Calculated properties

Task: estimate the r2SCAN on HSE06 geometries result for As on the Ga site (As_Ga) in ZB GaAs (q = +1, S = 1/2, approximately T_d symmetry).
Answer: sum of As atomic spin populations 0.87 electrons and sum of Ga atomic spin populations 0.13 electrons

Q: What does r2SCAN on HSE06 geometries give for an As–H defect pair (As_Si–H_i) in α-quartz SiO2 (P3221) (charge state -1, total spin 1/2, approximate point group C1) (remark: this charge is never the stable one)?
A: The sum of As atomic spin populations is 0.67 electrons, the sum of H atomic spin populations is 0.01 electrons, the sum of O atomic spin populations is 0.30 electrons and the sum of Si atomic spin populations is 0.02 electrons.